Computed values

Al2InGa3As2N4 in P1 by DFT-PBEsol (remark: doubtful) -> hole mass (harmonic mean over directions) 0.278 m_e
In2SeS in P3m1, 2D slab, 3 ML by DFT (LDA) -> hole mass (harmonic mean over directions) 1.713 m_e
AlIn2GaP4 in P-42m by DFT-PBEsol -> hole mass (harmonic mean over directions) 0.208 m_e, highest zone-centre vibration of the computed cell 404.1 cm⁻¹, energy of mixing from In3GaP4 and Al3GaP4 in the P-43m structure 6.957 meV/atom
Sc3In2N5 in Immm by DFT (r2SCAN) -> hole mass (harmonic mean over directions) 0.459 m_e
Al5AsP2Sb2 in P1 by WC -> hole mass (harmonic mean over directions) 0.280 m_e
LuGaO3 in R3c by DFT (r2SCAN) (remark: doubtful) -> hole mass (harmonic mean over directions) 2.853 m_e
AlIn3O6 in R3 by DFT (LDA) (remark: doubtful) -> hole mass (harmonic mean over directions) 2.257 m_e
AlInO3 in R3c by r2SCAN+D3(BJ) -> hole mass (harmonic mean over directions) 2.699 m_e
lead(IV) fluoride (PbF4) in I4/mmm by SCAN (remark: doubtful) -> hole mass (harmonic mean over directions) 3.554 m_e
Ga4SeS3 in Cm, 2D slab, 2 ML by r2SCAN+rVV10 -> hole mass (harmonic mean over directions) 3.833 m_e
Y2AlGaO6 in R-3 by WC -> hole mass (harmonic mean over directions) 1.096 m_e
diboron trioxide (B2O3) in R-3c by rev-vdW-DF2 (remark: doubtful) -> hole mass (harmonic mean over directions) 1.944 m_e
Sn3GeS8 in P2/m, 2D slab, 2 ML by PBE+D3(BJ) -> hole mass (harmonic mean over directions) 0.410 m_e
hexagonal CdH2O2, 2D slab, 2 ML by r2SCAN+rVV10 (remark: doubtful) -> hole mass (harmonic mean over directions) 1.132 m_e
Mg3CdZn2O6 in P3m1 by PBE+D3(BJ) -> hole mass (harmonic mean over directions) 1.123 m_e
InAl2PAs2 in I-4m2 by DFT-PBEsol -> hole mass (harmonic mean over directions) 0.201 m_e, shear modulus (Hill average) 35.79 GPa, Young's modulus (Hill average) 91.91 GPa, elastic constant C11 127.5 GPa, elastic constant C12 32.36 GPa
In3AlS6 in R3 by DFT-PBEsol -> hole mass (harmonic mean over directions) 0.669 m_e
Bi2Sb6Se5STe6 in Pm by r2SCAN+D4 -> hole mass (harmonic mean over directions) 0.170 m_e
WMoSe4 in Pmma, sheet, 2 layers by r2SCAN+D3(BJ) -> hole mass (harmonic mean over directions) 1.284 m_e
HfSSe in P3m1, 2D slab, 1L by PBE+D3(BJ) -> hole mass (harmonic mean over directions) 0.205 m_e
Ba3Zn3As2TeO14 in P321 by PBE+D3 -> hole mass (harmonic mean over directions) 3.941 m_e
CsKAgBiI2Br4 in I-4m2 by DFT-PBEsol -> hole mass (harmonic mean over directions) 0.304 m_e
CsRbTiF6 in P3m1 by DFT-PBE (remark: doubtful) -> hole mass (harmonic mean over directions) 8.217 m_e
Ga3SeS2 in C2/m by vdW-DF-cx -> hole mass (harmonic mean over directions) 0.323 m_e
Na3Y3Se5S in Cm by DFT-PBEsol -> hole mass (harmonic mean over directions) 0.444 m_e, shear modulus (Hill average) 27.18 GPa, Young's modulus (Hill average) 67.10 GPa, highest zone-centre vibration of the computed cell 240.9 cm⁻¹, energy of mixing from NaYS2 and NaYSe2 in the R-3m structure 2.749 meV/atom, Poisson's ratio (Hill average) 0.234
GaAlSe3 in Cc by DFT-PBEsol -> hole mass (harmonic mean over directions) 1.145 m_e
SiGeCO2 in C222_1 by DFT (LDA) -> hole mass (harmonic mean over directions) 0.979 m_e
WMoTe4 in Cm by PBE+D3(BJ) -> hole mass (harmonic mean over directions) 1.451 m_e, shear modulus (Hill average) 36.41 GPa, Young's modulus (Hill average) 87.27 GPa, Poisson's ratio (Hill average) 0.199
Sc3AlGa2N6 in C2/m by DFT-PBE -> hole mass (harmonic mean over directions) 0.599 m_e, shear modulus (Hill average) 109.2 GPa, Young's modulus (Hill average) 278.6 GPa, highest zone-centre vibration of the computed cell 636.9 cm⁻¹, energy of mixing from ScGaN2 and ScAlN2 in the R-3m structure 4.506 meV/atom, Poisson's ratio (Hill average) 0.276
LaYCl6 in P-6 by WC (remark: doubtful) -> hole mass (harmonic mean over directions) 1.875 m_e
InGaAlN3 in Cm by PBE+D3(BJ) (remark: doubtful) -> hole mass (harmonic mean over directions) 0.408 m_e
InSc2GaO6 in R3 by DFT (LDA) (remark: doubtful) -> hole mass (harmonic mean over directions) 2.083 m_e